Compound & Symmetry & System & Functional & Remark & net p-electron spin within the atom's projector augmented-wave sphere [electrons] \\
\hline
monoclinic HfO2 & P21/c & S on O's site, charge +1, spin 1/2, on the O site with 3 Hf at a mean 2.08 Å, about C1 symmetry, nucleus: O with 3 Hf at 2.06 to 2.15 Å, 3.0 Å from the atom with the most spin & HSE06 & this charge is never the stable one & 0.020 \\